Experiment gives InAs (F-43m) a formation enthalpy of -13.9 kcal/mol, or -0.301 eV/atom (298 K, hot-zone calorimetry). At the rev-vdW-DF2 level, wurtzite InAs (P6₃mc, no. 186) (remark: doubtful: it includes the strain energy of another functional's geometry) shows an energy of formation of -0.17 eV per atom.
According to SevenNet-0 (machine-learned potential), Ni₃CuSn₂ (P6̄m2, no. 187) has an energy of formation of -0.06 eV per atom.
At the DFT (PBEsol) level, ordered Na₀.₅Li₀.₅CuO (Immm, no. 71) shows an energy of formation of -1.04 eV per atom.
At the DFT (PBEsol) level, NaSr₃IrO₆ (R3̄c, no. 167) shows an energy of formation of -2.18 eV per atom.
According to DFT (PBE), ZnZr₂PdIn (Cmmm, no. 65) has an energy of formation of -0.46 eV per atom.
At the DFT (LDA) level, Sn3Ge6Se4S2Te3 (Cm) (remark: doubtful: it includes the strain energy of another functional's geometry) shows an energy of formation of -0.22 eV per atom.
At the DFT (PBEsol) level, ordered Cd₀.₆₂₅Zn₀.₃₇₅S₀.₅Se₀.₅ (Cm, no. 8) shows an energy of formation of -0.61 eV per atom.
Measurements on CaF2 (Fm-3m) find a formation enthalpy of -1220 kJ/mol, or -4.215 eV/atom (298 K). At the DFT (PBEsol) level, cotunnite-type CaF₂ (remark: doubtful: it includes the strain energy of another functional's geometry) shows an energy of formation of -4.05 eV per atom.
When TiO2 (phase not stated) is measured, the formation enthalpy is -944.7 kJ/mol (298 K). At the SevenNet-l3i5 (machine-learned potential) level, TiO₂ (Pnma, no. 62) shows an energy of formation of -3.04 eV per atom.
Measurements on SnO (P4/nmm) find a formation enthalpy of -280.7 kJ/mol (298 K). According to r2SCAN+D3(BJ), tetragonal SnO has an energy of formation of -1.43 eV per atom.
At the r2SCAN+rVV10 level, Be2BrCl3 (Cm) (remark: doubtful: it includes the strain energy of another functional's geometry) shows an energy of formation of -1.59 eV per atom.
At the DFT (PBEsol) level, Ga2Al2GeO8 (C2/m) shows an energy of formation of -2.35 eV per atom.
According to DFT (PBEsol), Si₂CGe (R3m, no. 160) (remark: doubtful: it includes the strain energy of another functional's geometry) has an energy of formation of 0.33 eV per atom.
According to PET-OMat-S (machine-learned potential), ordered GaAs₀.₈Sb₀.₂ (Imm2, no. 44) has an energy of formation of -0.28 eV per atom.
According to PBE+D3(BJ), a sheet of In3GaSe4 (remark: doubtful: it includes the strain energy of another functional's geometry) has an energy of formation of -0.43 eV per atom.
At the DFT (r2SCAN) level, an ultrathin sheet of ordered Sb₂Se₂.₅S₀.₅ (remark: doubtful: it includes the strain energy of another functional's geometry) shows an energy of formation of -0.25 eV per atom.